Computed values

| compound | system | functional | remark | result |
|---|---|---|---|---|
| perovskite cell of 8 BaTiO3 units with 1 of its titanium atoms replaced by cerium | fully optimized at 0 GPa, space group R3m, pseudocubic axes chosen so that a ≤ b ≤ c | PBEsol | the same calculation in r2SCAN+rVV10 missed its lab check; the cell is polar, so this may be a frozen ferroelectric's response | soft-mode frequency along a 150 cm-1; soft-mode frequency along b 150 cm-1; soft-mode frequency along c 150 cm-1; soft-mode share of the ionic permittivity along a 0.23; soft-mode share of the ionic permittivity along b 0.23; soft-mode share of the ionic permittivity along c 0.23 |
| amorphous gallium zinc oxide with an atomic Ga:Zn ratio of 2:1 | O atom (of a hydroxyl; neighbours Ga at 1.89 Å (which has 5 O), Zn at 1.95 Å (4 O); H at 0.968 Å; 0.97 Å from the defect) at interstitial H (charge +1; as a hydroxyl; nearest metals Zn at 2.4 Å, Ga at 2.4 Å, Ga at 2.6 Å, Zn at 2.6 Å and Ga at 2.8 Å) | LAK with a full core hole on r²SCAN geometries | such values missed their lab check; a learned potential made the glass; includes a lasting rearrangement of the glass | shift of the onset of the O K-edge absorption (relative to the same atom without the defect) 2.14 eV; shift of the centroid of the O K-edge absorption (relative to the same atom without the defect) 0.82 eV |
| bare β-Mo2N(001) | ordered monolayer of the thiol C8H18S (R-SH → RS* + ½ H2, R = octyl) | rev-vdW-DF2 | not checked against measurements; r2SCAN+rVV10's magnetism here may be an artefact; the uncoated surface has a lower, rebuilt form; a small difference, which magnifies errors | reaction energy per added molecule (on going from 3.69 to 5.54 per nm², negative if favourable) -2.2 eV |
| BaF2(111) | reaction Ba* + 2 F* + SiCl4(g) → Ba vacancy + BaFCl(g) + SiFCl3(g) at a top Ba atom (originally bonded to 7 F), lateral cell area of 1.48 nm² | HSE06-D3(BJ)//r²SCAN+rVV10 | r2SCAN+rVV10 missed its lab check on which materials etch | overall reaction energy per atom removed 5.09 eV |
| amorphous HfO2 on amorphous In3GaZn2O8 | O atom (bonded to 2 Hf at 1.94 to 1.97 Å with an angle of 118°; 2.9 Å from the defect's centre; 6.2 Å into the amorphous HfO2 from the interface) at an O vacancy (charge 0; 5.5 Å into the amorphous HfO2 from the interface) in a stack | r²SCAN ΔSCF on HSE06 geometries | atoms' shifts narrowly missed their lab check; one small model of the interface | core-level O 1s binding-energy shift (relative to the mean line inside the amorphous HfO2 without the defect) -0.72 eV |
| amorphous In-Zn oxide (In:Zn = 5:1) | In atom (bonded to 4 O at 2.03 to 2.16 Å), defect-free, quenched sample 4 | r²SCAN | such values missed their lab check, which had only other elements; a learned potential made the glass | quadrupole coupling C_Q of ¹¹⁵In 265 MHz; field-gradient asymmetry η 0.39 |
| Mg diffusion along the coincidence interface of Cu(111) with Ta-terminated WC-type TaN(0001) | matched at 4:3 surface cells, rotated by 30°, TaN strained by -0.6% and -0.6% | r²SCAN | this method missed its lab check; an idealized interface | migration barrier of the pair of substitutional Mg and a vacancy on Cu sites (along [-101]) 0.91 eV; migration barrier of the pair of substitutional Mg and a vacancy on Cu sites (along [1-21]) 0.91 eV |
| β-Si3N4(0001) with 6.0 Si-H and 6.0 NH per nm² | etch step (*N)2(*NH)SiH + HF(g) + H2O(g) → (*N)2SiHF···*NH2 + H2O(g) (HF adding across the Si-N back bond (to *NH), with H2O as the proton's relay), 1.50 nm² cell | HSE06-D3(BJ)//r²SCAN+rVV10 | - | lowest unoccupied level of the slab (after the step, with any gaseous product gone, relative to vacuum) -1.07 eV |